Calculated properties

Within r2SCAN+rVV10, the (010) surface of Sc2CoSiGe in C2/m (5.9 Å film) is found to have a density of electronic states g(E) within roughly 0.2 eV on either side of the Fermi level of 0.816 states/eV per atom.